one W atom on free-standing monolayer 1T-HfS2 with one S vacancy in the upper face / rev-vdW-DF2 on r2SCAN+rVV10 geometries (remark: not checked against measurements; assumes that the spin changes freely) / barrier to pass through the sheet from its deepest site 2.11 eV